Calculated properties

formula	symmetry	case	experimental value	theory	remark	calculated band gap Eg [eV]
RhNi₂Cu₂Al₅	P4mm, No. 99	-	-	HSE06	-	0.00
In₄Al₂Sb₃As₃	P4̄m2, No. 115	under biaxial strain of -2.4% in the (001) plane	-	optB88-vdW	-	0.00
Ag3AsSe3	R3c	-	-	rSCAN	-	0.98
Pb₂H₄O₂SSe	Pc, No. 7	-	-	HSE06	-	1.74
Sn (elemental tin)	Cmcm, No. 63	under biaxial strain of +3% in the (001) plane	unstrained Sn (α, Fd-3m): band gap = 0.0 eV (300 K)	SCAN+rVV10	doubtful	0.00
C26H26S2	P-1	at 3 GPa	-	r2SCAN+rVV10	-	2.30
SrSO	Imm2, No. 44	lattice parameters set to CaSO values	-	DSH	-	3.82
Ti₂RuSi₂	P4/mbm, No. 127	-	-	HSE06	-	0.00
C14H24Ge2	C2/m	at 4 GPa	-	HSE06+D3	-	5.34
Hg₂Mg₅S₄Se₃	R3m, No. 160	ε_biax = +4.5% in the (112̄0) plane, all other strains zero	-	HSE06	-	0.98
TaIrCo4	F-43m	+1.5% biaxial strain in the (001) plane	-	HISS	-	0.00
NaSrHfNbO₆	P4/nmm, No. 129	-	-	HSE06	-	2.45
La₄Al₃In	C2/m, No. 12	-	-	HSE06	-	0.00
HfZrS₂Te₂	-	free-standing 2D crystal, uniaxially strained in-plane by +1%, normal to a shortest lattice vector	-	r2SCAN+rVV10	-	0.00
In₂Al₅P₅N₂	R3m, No. 160	-	-	MS1	-	0.00
Sn₃SiS₄Se₄	P2/m, No. 10	under biaxial strain of +1.5% in the (100) plane	-	PBE0	-	2.03
Al₈N₄AsP₃	Cm, No. 8	+2.25% strain along [010], no Poisson relaxation	-	TPSSh	-	0.71
YbNi2As2	I4/mmm	+1% biaxial strain in the (100) plane	-	HSE06	-	0.00
6H-carborundum	P6₃mc, No. 186	-	band gap = 3.02 eV (6H, 298 K)	LDA	-	1.97
Ni3In2Te2	C2/m	-	-	HSE06	-	0.00
Ni₃In₄Sn	P4mm, No. 99	+0.75% uniaxial strain parallel to [110]	-	r2SCAN	-	0.00
GaVO₄ (gallium orthovanadate)	Cmcm, No. 63	+0.75% uniaxial strain parallel to [100]	-	PBEsol	-	3.04
Hf₃Co₆B₃Si₂Ge	Fmm2, No. 42	under biaxial strain of -0.75% in the (001) plane	-	WC	-	0.00
Bi2Te3-type indium sesquitelluride	R3̄m, No. 166	at 1 GPa	In2Te3 (α, F-43m) at ambient pressure: band gap = 1.1 eV (298 K)	HSE06+D3(BJ)	-	0.00